Computed values

At the r2SCAN+rVV10 level, AsRhSb (space group P2<sub>1</sub>/c, No. 14) shows a principal EFG component V<sub>zz</sub> at As of -13.69 10²¹ V/m², an asymmetry parameter of the electric field gradient at the arsenic site of 0.74, a zero-field NQR frequency ν<sub>NQR</sub> of ⁷⁵As of 55.96 MHz and a ⁷⁵As quadrupole coupling constant of 102.96 MHz.
According to r2SCAN+rVV10, AlAs<sub>2</sub>Na<sub>3</sub> (space group Ibam, No. 72) has a principal EFG component V<sub>zz</sub> at As of -8.17 10²¹ V/m², an asymmetry parameter of the electric field gradient at the arsenic site of 0.24, a zero-field NQR frequency ν<sub>NQR</sub> of ⁷⁵As of 31.0 MHz and a ⁷⁵As quadrupole coupling constant of 61.4 MHz.
According to r2SCAN+rVV10, As<sub>2</sub>PdSr (space group Cmcm, No. 63) has a principal EFG component V<sub>zz</sub> at As of 19.45 10²¹ V/m², an asymmetry parameter of the electric field gradient at the arsenic site of 0.33, a zero-field NQR frequency ν<sub>NQR</sub> of ⁷⁵As of 74.4 MHz and a ⁷⁵As quadrupole coupling constant of 146.2 MHz.
At the r2SCAN+rVV10 level, AlAs<sub>2</sub>K<sub>2</sub>Na (space group Ibam, No. 72) shows a principal EFG component V<sub>zz</sub> at As of -8.16 10²¹ V/m², an asymmetry parameter of the electric field gradient at the arsenic site of 0.04, a zero-field NQR frequency ν<sub>NQR</sub> of ⁷⁵As of 30.7 MHz and a ⁷⁵As quadrupole coupling constant of 61.39 MHz.